Calculations on iron at an interstitial site in monoclinic ordered In₀.₁₂₅Al₀.₈₇₅N (Cm, No. 8) (alloy with an ordered atomic arrangement) with DFT (r2SCAN) yield a distance from the Fe atom to its nearest neighbour, N (charge +3) of 1.94 Å, a distance from the Fe atom to its nearest neighbour, N (charge +2) of 2.01 Å, a distance from the Fe atom to its nearest neighbour, N (charge +1) of 2.06 Å and a distance from the Fe atom to its nearest neighbour, N (charge 0) of 1.86 Å.